Q: What does r²SCAN give for C-site B in minrecordite (C2CaO6Zn) (1/8 substitution) (remark: doubtful)?
A: The substitution energy is -0.68 eV.

Task: estimate the GGA-PBEsol result for ordered Sn0.125Si0.875 (010) in Cmm2 (H-passivated thin film, t = 9.5 Å).
Answer: ionization potential 4.43 eV

Q: What does revPBE give for Lu2O7Si2 (110) in C2/m (t_film = 10.6 Å) (remark: doubtful: it includes the strain energy of another functional's geometry)?
A: The surface energy is 0.88 J/m².

Q: What does bond-order (force field) give for wurtzite CdTe (10-10) in P63mc (t_film = 16.1 Å)?
A: The surface energy is 0.49 J/m².

Q: What does r²SCAN give for the (100) surface of WMo3C4 in Imm2 (5.8 Å film)?
A: The work function is 4.37 eV.

Task: estimate the GGA-PBEsol result for intermetallic Ni2Cu3 (001) in C2/m (t_film = 4.0 Å) (remark: doubtful: it includes the strain energy of another functional's geometry).
Answer: surface energy 2.64 J/m²

Q: What does MACE-MPA-0 (machine-learned potential) give for ordered Zn0.25Hg0.75Se0.125S0.125Te0.75 in R3m?
A: The formation energy is -0.26 eV per atom.

Task: estimate the GGA-PBE result for a Li substitutional in Ag (1/27 substitution).
Answer: density of states within about 0.4 eV of the Fermi level 0.305 states/eV per atom

Q: What does GGA-PBEsol give for intermetallic FeCo2Pt3 in P4/mmm?
A: The net magnetic moment is 1.26 μB per atom.

Q: What does HSEsol give for ordered Si0.5Ge2.5N4 in Pm?
A: The calculated widest gap near the Fermi level is 4.071 eV and the calculated gap between filled and empty levels is 4.071 eV.

Task: estimate the GGA-PBE result for Ta3Nb4VC2N6 in Cm.
Answer: density of states within about 0.4 eV of the Fermi level 0.356 states/eV per atom

Task: estimate the PET-OMAD-S (machine-learned potential) result for neutral antisite Si on the Ta sublattice in C6Si5Ta in P3m1 (vs. pure elements, 48 atoms/cell).
Answer: formation energy -0.41 eV